Calculations on In in I4/mmm, no. 139 (bct, sheared along [11-1] on (011), all other stress components zero) with r2SCAN (remark: in r2SCAN the structure is unstable, or nearly so, even before it's strained; so low a stress is rough, and there may be a later peak) yield a true shear stress (at 1.4% shear strain) of 0.06 GPa, a true shear stress (at 2.4% shear strain) of 0.10 GPa, a true shear stress (at 3% shear strain) of 0.11 GPa, a true shear stress (at 3.5% shear strain) of 0.12 GPa, a true shear stress (at 3.9% shear strain) of 0.12 GPa and a true shear stress (at 4.4% shear strain) of 0.13 GPa. Calculations on Pd2Al3 in P-3m1, no. 164 (D5₁₃ structure, (11-20)[0001] shear, all other stress components relaxed) with PBEsol (remark: the indices depend on the axes' setting, which may be turned 180° about c from the usual one) yield a true shear stress (at 1.4% shear strain) of 0.97 GPa, a true shear stress (at 3.5% shear strain) of 2.38 GPa, a true shear stress (at 7% shear strain) of 4.58 GPa, a true shear stress (at 10.5% shear strain) of 6.57 GPa, a true shear stress (at 14% shear strain) of 8.02 GPa and a true shear stress (at 16.5% shear strain) of 8.67 GPa. With PBEsol, we obtain for NbN in Fm-3m, no. 225 (sheared along [1-10] on (110) with all other stress components relaxed to a constant 2 GPa hydrostatic tension, stress and strain in excess of their hydrostatic values) (remark: in r2SCAN the structure is unstable, or nearly so, even before it's strained) a true shear stress (at 1.4% shear strain) of 4.02 GPa, a true shear stress (at 3.5% shear strain) of 9.38 GPa, a true shear stress (at 7% shear strain) of 17.2 GPa, a true shear stress (at 10.5% shear strain) of 22.8 GPa, a true shear stress (at 14% shear strain) of 25.5 GPa and a true shear stress (at 17.5% shear strain) of 26.3 GPa. With RPBE, we obtain for Pd2Si in P-62m, no. 189 (structure type Fe2P, shear plane (0001), shear direction [-12-10], other σij = 0) a true shear stress (at 15.4% shear strain) of 8.84 GPa, a true shear stress (at 17.5% shear strain) of 8.60 GPa and a true shear stress (at 21% shear strain) of 7.77 GPa. With r2SCAN, we obtain for an ordered alloy formed by replacing 1 out of every 8 P atoms with N in InP in F-43m, no. 216 (charge-neutral In8P7N cell with F-43m symmetry, sheared on the (111) plane in the [11-2] direction, remaining stresses relaxed to zero) a true shear stress (at 21% shear strain) of 3.61 GPa, a true shear stress (at 24.5% shear strain) of 3.89 GPa, a true shear stress (at 28% shear strain) of 4.12 GPa, a true shear stress (at 31.5% shear strain) of 4.27 GPa, a true shear stress (at 33.2% shear strain) of 4.23 GPa and a true shear stress (at 35% shear strain) of 4.05 GPa. With PBEsol, we obtain for GeTe in R3m, no. 160 (polar rhombohedral structure, shear on the (01-1-1) plane along [10-11], other stress components relaxed) (remark: past the peak, where the crystal may have given way) a true shear stress (at 1.92% shear strain) of -0.23 GPa. Calculations on MoP in P-6m2, no. 187 (structure type WC, shear plane (10-10), shear direction [-12-10], other σij = 0) with RPBE yield a true shear stress (at 21% shear strain) of 14.5 GPa, a true shear stress (at 22.8% shear strain) of 14.1 GPa and a true shear stress (at 24.5% shear strain) of 13.5 GPa. With PBEsol, we obtain for CoSi2 in Fm-3m, no. 225 (CaF2-type, under pure shear stress on (111) along [11-2]) (remark: past the first instability in r2SCAN) a true shear stress (at 21% shear strain) of 17.3 GPa, a true shear stress (at 24.5% shear strain) of 19.1 GPa, a true shear stress (at 28% shear strain) of 20.1 GPa, a true shear stress (at 31.5% shear strain) of 21.0 GPa, a true shear stress (at 35% shear strain) of 20.7 GPa and a true shear stress (at 38.5% shear strain) of 18.9 GPa. Calculations on CdS in F-43m, no. 216 (shear plane (111), shear direction [1-10], remaining stresses zero) with PBEsol yield a true shear stress (at 21% shear strain) of 2.03 GPa, a true shear stress (at 24.5% shear strain) of 2.19 GPa, a true shear stress (at 28% shear strain) of 2.32 GPa, a true shear stress (at 31.5% shear strain) of 2.40 GPa, a true shear stress (at 35% shear strain) of 2.40 GPa and a true shear stress (at 38.5% shear strain) of 2.18 GPa. Calculations on CoSi in P213, no. 198 (B20 structure, shear plane (001), shear direction [010], other stress components held at zero) with r2SCAN yield a true shear stress (at 16.4% shear strain) of 16.8 GPa, a true shear stress (at 17.5% shear strain) of 16.6 GPa and a true shear stress (at 21% shear strain) of 12.5 GPa. Calculations on KTaO3 in Pm-3m, no. 221 (cubic perovskite, (110)[1-10] shear, remaining stress components relaxed) with RPBE (remark: past the first instability in r2SCAN) yield a true shear stress (at 21% shear strain) of 23.9 GPa, a true shear stress (at 24.5% shear strain) of 25.3 GPa, a true shear stress (at 28% shear strain) of 25.8 GPa, a true shear stress (at 31.5% shear strain) of 25.7 GPa and a true shear stress (at 35% shear strain) of 25.2 GPa. With r2SCAN, we obtain for TaC in Fm-3m (in shear on (111) along [11-2], other stresses relaxed) (remark: past the first instability in r2SCAN) a true shear stress (at 14% shear strain) of 33.2 GPa, a true shear stress (at 17.5% shear strain) of 39.1 GPa, a true shear stress (at 21% shear strain) of 43.7 GPa, a true shear stress (at 24.5% shear strain) of 46.6 GPa, a true shear stress (at 28% shear strain) of 48.9 GPa and a true shear stress (at 31.5% shear strain) of 51.1 GPa.